Task: estimate the PBE0-D3(BJ)//ωB97X-D3(BJ) result for the gas-phase dissociative electron attachment e⁻ + GaCl2(dmp) → GaCl(dmp)⁻ + Cl (dmp: 3-dimethylaminopropyl) (remark: not checked against measurements).
Answer: reaction threshold energy from thermochemistry at 0 K 3.40 eV

Task: estimate the RPBE//rev-vdW-DF2 result for the decomposition of surface-bound O3 to surface-bound O2 and O on Rh(111) already carrying 9.9 O adatoms per nm² (A = 1.01 nm²) (remark: the layer rearranges into a higher form than its reference, and a lower one may exist; it may split as it lands; the saddle has no imaginary mode on a rigid slab; the search may have missed a lower arrangement of the layer).
Answer: activation energy from the adsorbed reactant 0.13 eV

Q: What does rev-vdW-DF2 give for solid Nb(dmamp)2(NtBu)Cl (molecular solid, P21/c, 4 f.u. per primitive cell, assumed isostructural with the tantalum analogue)?
A: The intermolecular d_min(Nb···C) is 4.11 Å.

Task: estimate the r2SCAN+rVV10 result for a (001)-oriented ferroelectric BaTiO3 film (P4mm) sandwiched between short-circuited ruthenium-terminated RuAl(001) electrodes (16 cation planes thick, ending in TiO2 below and BaO above, CsCl-type RuAl strained to fit the film, abrupt single-domain model, polarized toward the top interface) (remark: not checked against measurements; the electrode is strained by up to 5.9%; carriers spilled into the film in r2SCAN+rVV10, so barriers and fields reflect a pinned band edge, not the interface).
Answer: zero-field out-of-plane polarisation of the structure at the centre of the film 22.0 μC/cm² and electric flux density at the center of the film 20.8 μC/cm²

Task: estimate the PBE0-D3(BJ) result for gaseous Hf(NMe2)3(dmae) (dmae: 2-dimethylaminoethoxo).
Answer: permanent electric dipole moment 3.79 D, highest occupied molecular orbital (HOMO) energy -5.25 eV, theoretical HOMO/LUMO gap, ΔEH-L 4.90 eV, E_ZPE 1021.3 kJ mol⁻¹, S°(298 K) 664 J/(mol K) and strongest infrared absorption peak, harmonic wavenumber 991 cm⁻¹

Task: estimate the DD-r2SCAN result for a Sb substitutional on Ga (Sb_Ga) in monoclinic indium gallium zinc oxide (P2/m) (ordered cations, spin moment of 1 μB in the +1 charge state and 0 μB in the 0 charge state) (remark: one charge is never the lowest (negative U); such barriers missed their lab check, and real ones can be far lower).
Answer: classical barrier for electron capture at charge state +1 (configuration-coordinate diagram) 0.00 eV, nonradiative electron capture barrier in the Marcus approximation, charge state +1 before capture 0.01 eV and hole capture barrier from Marcus theory (initial charge state 0) 0.93 eV

Task: estimate the vdW-DF2 result for the TiF4/NiSi(010) adsorption system, bare substrate, Pnma axes with b < a and b < c (intact molecule, surface coverage 0.89 nm^-2) (remark: partly dissociated, with a bond stretched by over 18%; the thin slab distorts; the surface is metastable, as it has a lower form).
Answer: d_min(Ti_ads-Si_surf) 2.56 Å

Task: estimate the DFT-r2SCAN result for Mg located at the Σ7 (321)[-111] symmetrical tilt grain boundary in body-centred cubic Mo (site of lowest segregation energy, one solute atom per 0.93 nm²).
Answer: d_min(Mg-Mo) at the Mg solute 2.79 Å, net Bader charge of the Mg solute 1.56 e and V_Vor(Mg solute) 19.4 Å^3

Task: estimate the DFT-r2SCAN result for an O atom (bonded to 3 In and 1 Zn; 2.65 Å from the defect) at interstitial H (charge -1; as H on metal; nearest metals In at 1.9 Å, In at 1.9 Å, Zn at 2.8 Å, Zn at 2.9 Å and In at 3.1 Å) in amorphous In-Zn oxide (In:Zn = 5:1) (remark: such values missed their lab check; a learned potential made the glass; usually not the lowest form at this charge; includes a lasting rearrangement of the glass).
Answer: ¹⁷O quadrupole coupling C_Q (eQV_zz/h) -1.90 MHz and EFG asymmetry parameter η 0.81

Q: What does r2SCAN ΔSCF on r2SCAN+rVV10 geometries give for an I atom (bonded to 2 Ru of the surface) of reacted SiH2I2 (split into SiH (on Ru), H (on Ru), I (on Ru) and I (on Al and Ru)) on clean (110)-oriented RuAl surface (at a coverage of 1.00/nm²) (remark: not checked against measurements; other products may be lower)?
A: The I 3d5/2 CLS vs. Si-bonded I in gas-phase SiH2I2 (WF of the adsorbate-free surface added) is -2.31 eV, the initial-state component of the I 3d5/2 binding energy shift with respect to I bound to Si in gaseous SiH2I2, vacuum-referenced by adding the adsorbate-free surface's work function is 0.67 eV and the final-state relaxation contribution to the I 3d5/2 chemical shift from iodine bonded to silicon in the free SiH2I2 molecule, vacuum-referenced by adding the adsorbate-free surface's work function is -2.98 eV.

Task: estimate the DFT-r2SCAN result for Sc at the Σ5 (310)[001] symmetric tilt grain boundary in fcc Cu (most stable site, one solute atom per 0.81 nm²).
Answer: d_min(Sc-Cu) at the Sc solute 2.72 Å, net Bader charge of the Sc solute 1.63 e and V_Vor(Sc solute) 15.3 Å^3

Task: estimate the DFT-r2SCAN result for an O atom (bonded to 1 Ga and 2 Zn; 3.63 Å from the defect) at an O vacancy holding two H (charge 0; as two H on metals; the missing O was bonded to 1 Ga and 3 Zn; nearest metals Zn at 1.6 Å, Ga at 1.9 Å, Zn at 1.9 Å, Zn at 3.0 Å and Zn at 3.2 Å) in amorphous Ga-Zn-O with Ga:Zn = 1:2 (remark: not checked against measurements; a learned potential made the glass; with the core hole its sign may differ).
Answer: O 1s binding energy shift without final-state effects, relative to the O average in the defect-free film 0.00 eV and O 1s BE shift (initial state only, same atom, defective minus pristine) 0.17 eV

Q: What does CCSD(T)//ωB97X-D3(BJ) give for the process e⁻ + PtO(OH) → PtO + OH⁻ (dissociative attachment, gas phase) (remark: not checked against measurements; some of this molecule's thresholds have a large triples correction; spin-contaminated)?
A: The reaction threshold energy from thermochemistry at 0 K is 1.69 eV.

Q: What does scalar-relativistic r2SCAN give for a neutral C atom interacting with a neutral Au atom in vacuum (lowest-lying state found, unrestricted orbitals)?
A: The net number of unpaired spins at a separation of 0.2 Å is 1, the net number of unpaired spins at a separation of 0.25 Å is 1, the net number of unpaired spins at a separation of 0.3 Å is 1, the net number of unpaired spins at a separation of 0.35 Å is 1, the net number of unpaired spins at a separation of 0.4 Å is 1 and the net number of unpaired spins at a separation of 0.45 Å is 1.

Task: estimate the HISS result for an O vacancy defect (Vac_O) in hafnon (hafnium(IV) silicate) (total spin moment of 0 μB in the 0 charge state and 1 μB in the -1 charge state) (remark: one charge is never the lowest (negative U); such values missed their lab check).
Answer: FWHM at 0 K of the luminescence from hole capture by a centre of charge -1 0.54 eV

Task: estimate the RPBE + transition-state theory with r2SCAN vibrations result for the Cu adatom on Al-terminated θ-CuAl2(110) (lowest-energy displacement pattern found for the top atoms in the termination's own unit cell) (remark: the same calculation in r2SCAN missed its lab check on pure metals' adatoms).
Answer: log10 D_defect (cm²/s) at 300 °C, ⊥ [1-11] -7.6, common logarithm of the surface mass-transport product δD (cm³/s) across [1-11] in stoichiometric material at 100 °C -22.5, common logarithm of the surface mass-transport product δD (cm³/s) across [1-11] in stoichiometric material at 300 °C -18.3 and common logarithm of the surface mass-transport product δD (cm³/s) across [1-11] in stoichiometric material at 400 °C -17.2

Q: What does transition-state theory on ωB97M-V//r2SCAN+rVV10 give for the reaction O-H* + O-Hf(NEtMe)3* → (O)2Hf(NEtMe)2* + HNEtMe (later ligand exchange; following O-H* + Hf(NEtMe)4 → O-Hf(NEtMe)3* + HNEtMe; the grafted Hf is bonded to two O and one OH of the surface) on amorphous HfO2 with 6.7 OH per nm² (1.19 nm² cell) (remark: r2SCAN+rVV10 missed its lab check on barriers; one patch of a glass that a learned potential made; the products lie above the transition state)?
A: The log10 kIS→TS (k in s⁻¹, IS = start of the path) at 100 °C is 7.3, the log10 kIS→TS (k in s⁻¹, IS = start of the path) at 200 °C is 8.3, the log10 kIS→TS (k in s⁻¹, IS = start of the path) at 300 °C is 9.0 and the log10 kIS→TS (k in s⁻¹, IS = start of the path) at 400 °C is 9.4.

Task: estimate the LAK on r2SCAN geometries result for an O atom (bonded to 4 In; 3.58 Å from the defect) at an O vacancy holding one H (charge +1; as H on metal; the missing O was bonded to 3 In; nearest metals In at 1.9 Å, In at 2.0 Å, In at 2.9 Å, In at 3.6 Å and In at 3.7 Å) in amorphous In2O3 (remark: such values missed their lab check; a learned potential made the glass).
Answer: ¹⁷O quadrupole coupling C_Q (eQV_zz/h) -2.95 MHz

Q: What does r2SCAN+rVV10 give for CoCp2 adsorbed on bare TiN(100) (intact molecule, surface coverage 0.86 nm^-2)?
A: The adsorption-induced deformation energy of the surface is 0.11 eV, the adsorbate strain energy (distortion/interaction analysis) is 0.07 eV, the interaction energy between the distorted adsorbate and distorted surface is -1.14 eV and the ΔEc,nl on adsorption (nonlocal dispersion term) is -0.51 eV.

Q: What does RPBE//rev-vdW-DF2 give for the reaction ZrCl2* + H* → ZrCl* + HCl* on Si-terminated ZrSi2(021) (axes c < a < b) (remark: this method puts whole depositions too far uphill)?
A: The energy change of the surface reaction, each species adsorbed on its own is 1.85 eV.

Task: estimate the DFT-PBEsol result for the band of the Si-H stretch of SiH bonded to three Si (one mode per cell) at the reacting site after the step SiH4(g) → SiH3* + H* (at the two atoms of one dimer (bare Si and bare Si)) on bare silicon (001) surface with a 2×1 reconstruction (simulation cell of 2.4 nm²) (remark: not checked against measurements; the product may have lower forms).
Answer: IIR per cell (E ⊥ surface) 7.7 km/mol

Q: What does DFT-PBEsol give for Hf-alloyed CaTiO3 perovskite with 3 Hf on the Ti sublattice per 8 formula units (one SQS supercell relaxed to zero stress, P1 symmetry, pseudocubic a ≤ b ≤ c) (remark: the same calculation in PBEsol on the r2SCAN+rVV10 structure missed its lab check)?
A: The optical dielectric constant along the a axis is 5.30, the clamped-ion permittivity along the b axis is 5.32 and the c-axis electronic dielectric constant is 5.33.

Q: What does r2SCAN+rVV10 give for the reaction [C4H7O]* + Hf(NEtMe)4 → NEtMe* + [C4H7O]Hf(NEtMe)3* (Hf(NEtMe)4 = tetrakis(ethylmethylamido)hafnium) at a full inhibitor layer of butanal (bound by butanal → C4H7O* + ½ H2; 3.8 per nm²) on clean (0001) surface of ruthenium (supercell area of 1.57 nm²) (remark: not checked against measurements; from a constrained structure, not a true saddle)?
A: The TS energy relative to separated reactants is 1.15 eV and the activation barrier from the adsorbed state is 2.00 eV.

Q: What does optB88-vdW//rev-vdW-DF2 give for *SiHF3 → *SiF3 + *H on t-WSi2(112) (tetragonal phase, Si-terminated) (remark: not checked against measurements)?
A: The energy change of the surface reaction, each species adsorbed on its own is -1.07 eV.

Q: What does DFT-r2SCAN give for monoclinic ZrO2 (P21/c) alloyed with Y and Ta at 12.5% and 12.5% of the metal sites, respectively (fully relaxed Zr24Y4Ta4O64 supercell, one special quasi-random structure)?
A: The tr(ε^S)/3 (static, relative) is 20.7, the lowest principal low-frequency permittivity at constant strain, electronic plus ionic is 16.8, the intermediate principal static dielectric constant at constant strain is 21.7 and the largest eigenvalue of the static dielectric tensor at fixed strain is 23.7.

Task: estimate the transition-state theory on r2SCAN+rVV10 result for the reaction O-H* + AlMe2(OiPr) → O-AlMe2* + iPrOH (AlMe2(OiPr) = isopropoxodimethylaluminium) at a full inhibitor layer of bis(dimethylamino)dimethylsilane (bound by SiMe2(NMe2)2 + H* → SiC4H12N* + C2H7N; 1.8 per nm²), less one molecule per cell, on a-Al2O3 with a surface OH coverage of 7.2 per nm² (1.11 nm² supercell, gas pressure 10 Pa) (remark: not checked against measurements; one patch of a glass that a learned potential made; the slab has a lower form; with estimated vibrations).
Answer: log10 of the net rate per site in s⁻¹ at 150 °C, ignoring competing reactions 3.0, log10 of the net rate per site in s⁻¹ at 250 °C, ignoring competing reactions 4.3 and log10 of the net rate per site in s⁻¹ at 350 °C, ignoring competing reactions 4.3

Task: estimate the DFT-PBEsol result for the band of the Hf-Cl stretch of Cl bonded to Hf (mixed with the torsion of OH bonded to Si; one mode per cell) at the reacting site after the step O-H* + HfCl4 → O-HfCl3* + HCl on OH-terminated amorphous SiO2 (4.1 OH nm⁻²) (simulation cell of 1.5 nm²) (remark: not checked against measurements; one small patch, and a learned potential made the glass; the product may have lower forms; rough, from few k-points).
Answer: infrared intensity per cell, sum of the two in-plane polarizations 59 km/mol

Task: estimate the scalar-relativistic r2SCAN result for a neutral Kr atom interacting with a neutral Tc atom in vacuum (lowest-lying state found, unrestricted orbitals).
Answer: net number of unpaired spins at a separation of 0.3 Å 1, net number of unpaired spins at a separation of 0.35 Å 1, net number of unpaired spins at a separation of 0.4 Å 1, net number of unpaired spins at a separation of 0.45 Å 1, net number of unpaired spins at a separation of 0.5 Å 1 and net number of unpaired spins at a separation of 0.6 Å 1

Q: What does HSE06 ΔSCF on r2SCAN+rVV10 geometries give for a surface Ge atom (bonded to 3 Ge, and to N of the adsorbate; 0.5 Å below the adsorbate-free surface's top heavy atom; one of 2 alike) beside the adsorbed product of the step Hf(NMe2)4 → Hf(NMe2)3* + NMe2* on pristine p(2×2)-reconstructed Ge(100) with buckled dimers (at a coverage of 0.78/nm²) (remark: its lab check passed, but had no case like this; a 3p hole stands in for the 3d one; the product may have lower forms)?
A: The Ge 3d5/2 XPS binding energy referred to the vacuum level of the surface before adsorption and calibrated to a single measured peak is 33.93 eV and the Ge 3d5/2 BE shift from the substrate signal is 0.10 eV.

Task: estimate the r2SCAN+rVV10 result for a freestanding (100)-oriented antipolar Pbca ZrO2 thin film with a thickness of 6 cation layers (reference cell for hkl: 10.1 × 5.3 × 5.1 Å, adsorbate loading per face: 1 HF per 27 Å²) (remark: not checked against measurements).
Answer: effective coordination number (ECN) in cation layer 1 from the surface, top and bottom averaged 5.9, effective coordination number (ECN) in cation layer 2 from the surface, top and bottom averaged 6.8 and effective coordination number (ECN) in cation layer 3 from the surface, top and bottom averaged 6.9

Task: estimate the transition-state theory on RPBE result for a Ti adatom on Co(0001) (remark: the same calculation in r2SCAN+rVV10 missed its lab check on barriers).
Answer: hopping rate per path in the easiest direction at 25 °C 2.4e+09 s⁻¹, hopping rate per path in the easiest direction at 100 °C 1e+10 s⁻¹, hopping rate per path in the easiest direction at 250 °C 5.1e+10 s⁻¹ and hopping rate per path in the easiest direction at 400 °C 1.2e+11 s⁻¹

Task: estimate the scalar-relativistic Hartree-Fock result for a neutral Cl atom interacting with a neutral Ru atom in vacuum (state: lowest found, energy reference: free atoms) (remark: not checked against measurements).
Answer: interaction energy ΔE_int at 2 Å -1.269 eV